Simulation summary

At the r2SCAN level, TiSbS₂ [#166] shows a DOS(EF) (with SOC) of 0.47 per eV per atom.
At the r2SCAN level, Au₃CoTi₈ [#123] shows a DOS(EF) (with SOC) of 0.48 per eV per atom.
According to r2SCAN, Al₃Pt₄La₂ [#64] has a DOS(EF) (with SOC) of 0.46 per eV per atom and a cohesive energy including spin-orbit coupling of 5.48 eV/atom.
At the r2SCAN level, Ir₄FeLa₂P₃ [#115] shows a DOS(EF) (with SOC) of 0.33 per eV per atom and a cohesive energy including spin-orbit coupling of 5.77 eV/atom.